Computed values

Compound & Space group & Method & Result \\
\hline
tetragonal Sr₃CaMn₂O₅S₂ & No. 119 & r²SCAN + spin-orbit coupling & Mn orbital moment for magnetization along [1 1̄ 0] -0.001 μB \\
tetragonal intermetallic FeNi₄Rh₄ & No. 139 & r²SCAN + spin-orbit coupling & orbital contribution to the Fe magnetic moment with spins oriented along the c axis 0.054 μB; orbital contribution to the Rh magnetic moment with spins oriented along the c axis 0.048 μB; orbital moment μ_L of Fe for spins parallel to the a axis 0.066 μB; orbital moment μ_L of Rh for spins parallel to the a axis 0.048 μB \\
LaGdO2Te & I4mm & r²SCAN + spin-orbit coupling & orbital contribution to the Gd magnetic moment with spins oriented along the c axis 0.019 μB; Gd orbital moment for magnetization along [110] 0.016 μB \\
hexagonal intermetallic LaNi₂Pt₃ & No. 191 & r²SCAN + spin-orbit coupling & orbital contribution to the Ni magnetic moment with spins oriented along the c axis 0.017 μB; orbital moment μ_L of Ni for spins parallel to the a axis 0.008 μB \\
tetragonal rubidium potassium manganese fluoride (RbK₂Mn₂F₇) & No. 139 & r²SCAN + spin-orbit coupling & orbital contribution to the Mn magnetic moment with spins oriented along the c axis 0.002 μB; Mn orbital moment for magnetization along [1 1̄ 0] 0.002 μB \\
orthorhombic manganese cobalt antimonide (Mn₅Co₆Sb) & No. 71 & r²SCAN + spin-orbit coupling & m_orb(Sb) for M ∥ b 0.005 μB; orbital contribution to the Sb magnetic moment with spins oriented along the c axis 0.004 μB \\
orthorhombic intermetallic MnPt₂Zn & No. 47 & r²SCAN + spin-orbit coupling & orbital contribution to the Mn magnetic moment with spins oriented along the c axis 0.031 μB; m_orb(Mn) for M ∥ b 0.032 μB \\
tetragonal intermetallic Ti₆FeRu & No. 139 & r²SCAN + spin-orbit coupling & μ_orb of Fe (spins ∥ [0 1 −0.07]) 0.019 μB; Fe orbital moment for magnetization along [023] 0.019 μB \\